orthorhombic ordered Sc0.75In0.25N [Cmmm, #65], Y atom occupying a Sc lattice site (Y_Sc) (site 3 of 3), on 1 of 12 sublattice sites by r2SCAN+D3(BJ)-ATM => substitutional energy 0.7 eV
tetragonal Co8PdS8 [I4/mmm, #139], Sn atom occupying a Co lattice site (Sn_Co), on 1 of 16 sublattice sites by GGA-PBEsol => substitutional energy 3.3 eV
Ag4HgGe2S7 [Cc], Mn substituting for Ag (site 2 of 4), 1 in 8 by PET-OMat-S (machine-learned potential) => substitutional energy -0.5 eV
La2Ir4ZnGe3 [P-4m2], Ga substituting for Zn, 1 in 4 by r2SCAN+SOC (remark: doubtful: it includes the strain energy of another functional's geometry) => substitutional energy -0.5 eV